Calculated properties

| formula | symmetry | system | method | remark | result |
|---|---|---|---|---|---|
| PtPd5 | Cmmm | - | r²SCAN | - | lowest optical phonon at the zone centre (negative if imaginary) 113.9 cm⁻¹ |
| monoclinic In2B2AsP3 | Pm | - | r²SCAN | doubtful: the gap is so narrow that the bands may be inverted | hole mass (harmonic mean over directions) 0.316 m_e |
| YMn2Si2 | I4/mmm | on the lattice of ScMn2Si2 | PBEsol+DMFT | - | largest lasting moment of a d shell in the paramagnet 1.606 μB; largest instantaneous moment of a d shell 2.404 μB |
| monoclinic La4Se3SCl4 | Pm | - | HSE | - | hole mass (harmonic mean over directions) 0.707 m_e; shear modulus (Hill average) 31.53 GPa; Young's modulus (Hill average) 81.57 GPa; highest zone-centre vibration of the computed cell 243.4 cm⁻¹; energy of mixing from LaSeCl and LaSCl in the Pnma structure 3.531 meV/atom; Poisson's ratio (Hill average) 0.294 |